First-principles data

NbOIBr2 (space group C2); DFT (r2SCAN) (remark: doubtful: it includes the strain energy of another functional's geometry); E_f: -1.52 eV per atom
Ga2Al3Se8 (space group C2/m); hybrid DFT (HSE06); E_f: -0.73 eV per atom
In2SbTe (space group P4/mmm); DFT (LDA); E_f: -0.19 eV per atom
MgZnSi2Sb2P2 (space group C2); PET-OMAD-S (machine-learned potential); E_f: -0.12 eV per atom
GaAl4N2P3 (space group I-4m2); rSCAN (remark: doubtful: it includes the strain energy of another functional's geometry); E_f: -0.80 eV per atom
NbTa2W3 (space group P4/mmm); DFT (r2SCAN); E_f: -0.08 eV per atom
Hg6MgS2Se5 (space group R3m); vdW-DF2; E_f: -0.21 eV per atom
CsLiHgSe2 (space group I-4m2); hybrid DFT (HSE06); E_f: -1.02 eV per atom
CrGaV2O8 (space group C2/m); hybrid DFT (HSE06); E_f: -2.30 eV per atom
LaCaNi4In2 (space group P-6m2); DFT (r2SCAN); E_f: -0.29 eV per atom
Ba2Pt (space group R-3m); DFT-PBEsol (remark: doubtful: two programs disagree under PBEsol); E_f: -0.60 eV per atom
Sr2CdTeO6 (space group Fm-3m); DFT-PBEsol; E_f: -1.99 eV per atom
CsInSe2 (space group C2/c); r²SCAN+D4; E_f: -1.10 eV per atom
Ba4LiZn (space group P4/mmm); optPBE-vdW; E_f: -0.08 eV per atom
CaYZn4 (space group F-43m); DFT-PBEsol; E_f: -0.30 eV per atom
ZnIr2Sn2 (space group P-3m1); vdW-DF2; E_f: -0.03 eV per atom